DFT results

According to PET-OMat-S (machine-learned potential), Ti on the In site in AlGa2InO6 (space group R3, rhombohedral) (substituted fraction x = 1/4) has an energy of substitution of -3.2 eV.

At the RPBE level, In on the Si site in SiGe (space group P3m1, trigonal) (substituted fraction x = 1/18) (remark: doubtful: it includes the strain energy of another functional's geometry) shows an energy of substitution of 0.8 eV.

At the SCAN level, Li on the Mg site in Mg2SrAs2 (space group P-3m1, trigonal) (biaxially strained by -3% in the ordered crystal's own (0001) plane, 1 out of 12) (remark: doubtful: it includes the strain energy of another functional's geometry) shows an energy of substitution of 0.9 eV.

At the vdW-DF level, P on the S site (site 1 of 3) in Cd2SSe (space group P1, triclinic) (substituted fraction x = 1/6) (remark: doubtful: it includes the strain energy of another functional's geometry) shows an energy of substitution of 2.4 eV.

At the SevenNet-0 (machine-learned potential) level, Bi substituting for Te in Hf2S2SeTe (space group P3m1) (1 in 4) (remark: doubtful: it includes the strain energy of another functional's geometry) shows an energy of substitution of 1.5 eV.

At the MACE-MPA-0 (machine-learned potential) level, B substituting for C in Zr4Al2CN (space group P-3m1) (1 in 4) shows an energy of substitution of 1.0 eV.

According to DFT (LDA), La on the Hf site in HZO (HfZrO4) (space group P-4m2, tetragonal) (substituted fraction x = 1/4) (remark: doubtful: it includes the strain energy of another functional's geometry) has an energy of substitution of 3.3 eV.

According to DFT-PBEsol, In on the Sn site (site 1 of 2) in Sn2CdMgO6 (space group R3, rhombohedral) (substituted fraction x = 1/8) has an energy of substitution of 2.4 eV.

At the DFT-PBEsol level, P substituting for Si (next to 4 Si) in SiSn (space group P3m1) (1 in 12) shows an energy of substitution of 0.2 eV.

According to DFT (LDA), W on the Ti site in Ga5CoTi (space group P4/mmm, tetragonal) (substituted fraction x = 1/4) (remark: doubtful: it includes the strain energy of another functional's geometry) has an energy of substitution of 2.8 eV.

According to DFT-PBE, P on the S site in rock-salt barium sulfide (substituted fraction x = 1/16) (remark: doubtful: it includes the strain energy of another functional's geometry) has an energy of substitution of 3.3 eV.

At the MACE-MPA-0 (machine-learned potential) level, Zn on the Al site (site 2 of 3) in Al3Ga3As5Sb (space group P3m1, trigonal) (substituted fraction x = 1/12) shows an energy of substitution of 0.8 eV.

According to DFT (LDA), Ba on the K site in CaK2C2O6 (space group R-3m, rhombohedral) (substituted fraction x = 1/8) has an energy of substitution of 0.5 eV.

According to rev-vdW-DF2, Cd on the Al site in Ge2SbAlTe5 (space group P3m1, trigonal) (substituted fraction x = 1/4) (remark: doubtful: it includes the strain energy of another functional's geometry) has an energy of substitution of 0.5 eV.

At the r2SCAN+D3(BJ) level, Bi substituting for Se in Mo2S3Se (space group P-3m1) (1 in 6) shows an energy of substitution of 2.3 eV.

According to MACE-MPA-0+D3(BJ) (machine-learned potential), Al on the Si site (site 2 of 2) in HfSiC2 (space group P3m1, trigonal) (substituted fraction x = 1/8) has an energy of substitution of 0.8 eV.

At the PET-MAD-S 1.6 (machine-learned potential) level, Se on the As site in GaIn2AsSb2 (space group Pmn2_1, orthorhombic) (substituted fraction x = 1/4) shows an energy of substitution of -0.2 eV.

At the MACE-MPA-0 (machine-learned potential) level, Ga on the Sn site in SnGe7 (space group Cm, monoclinic) (substituted fraction x = 1/4) shows an energy of substitution of -0.1 eV.

According to DFT (LDA), N substituting for S in PtPdSe3S (space group P21) (1 in 4) (remark: doubtful: it includes the strain energy of another functional's geometry) has an energy of substitution of 1.8 eV.

At the PBE+D3(BJ) level, Cl on the Se site (next to 3 Ta) in MoTaSe4 (space group P-6m2, hexagonal) (substituted fraction x = 1/16) shows an energy of substitution of -1.0 eV.

At the DFT (r2SCAN) level, Co on the Pt site (next to 2 Ge, 2 Ni, 2 Pt and 4 Si) in NiPtGeSi (space group Pm, monoclinic) (substituted fraction x = 1/8) (remark: doubtful: it includes the strain energy of another functional's geometry) shows an energy of substitution of 0.8 eV.

At the DFT-PBE level, Bi on the Sb site (site 1 of 2) in GST (Ge2Sb2Te5) (space group Cm, monoclinic) (substituted fraction x = 1/8) shows an energy of substitution of -0.2 eV.

At the SevenNet-0 (machine-learned potential) level, N on the O site (3-fold site) in zirconium germanate (ZrGeO4) (space group F222, orthorhombic) (biaxially strained by +1.5% in the ordered crystal's own (110) plane, 1 out of 20) shows an energy of substitution of 4.8 eV.

According to PBE+D3, Mg substituting for Al (site 5 of 5) in InAl5N6 (space group Cm) (1 in 15) (remark: doubtful: it includes the strain energy of another functional's geometry) has an energy of substitution of 2.9 eV.

At the DFT (r2SCAN) level, P substituting for Ge (site 1 of 3) in Si4Ge3Sn (space group P3m1) (1 in 12) shows an energy of substitution of 0.5 eV.

According to DFT (r2SCAN), Hf on the In site (site 2 of 2) in Al2InP3 (space group Cm, monoclinic) (substituted fraction x = 1/6) (remark: doubtful: it includes the strain energy of another functional's geometry) has an energy of substitution of 0.4 eV.

At the PBE+D3(BJ) level, Bi on the Zn site in zinc tin arsenide (ZnSnAs2) (space group P-4m2, tetragonal) (substituted fraction x = 1/8) (remark: doubtful: it includes the strain energy of another functional's geometry) shows an energy of substitution of 2.0 eV.

According to DFT-PBE, Lu on the Ba site in Bi6SrBa (space group P4/mmm, tetragonal) (substituted fraction x = 1/4) (remark: doubtful: it includes the strain energy of another functional's geometry) has an energy of substitution of 1.3 eV.

At the revPBE level, a substitutional Ga atom in hexagonal close-packed lithium (substituted fraction x = 1/36) (remark: doubtful: it includes the strain energy of another functional's geometry) shows an energy of substitution of -0.8 eV.

According to r2SCAN+D3(BJ)-ATM, Rh on the Pt site (next to 6 Se) in Pt3S2Se4 (space group P-3m1, trigonal) (substituted fraction x = 1/12) (remark: doubtful: it includes the strain energy of another functional's geometry) has an energy of substitution of -0.4 eV.

At the MACE-MPA-0 (machine-learned potential) level, S on the N site (site 2 of 4) in ZnMgSi2N4 (space group P2_1, monoclinic) (substituted fraction x = 1/16) shows an energy of substitution of 1.6 eV.

According to AM05, O on the C site (site 1 of 2) in Ta2HfC3 (space group C2/m, monoclinic) (substituted fraction x = 1/15) (remark: doubtful: it includes the strain energy of another functional's geometry) has an energy of substitution of -2.8 eV.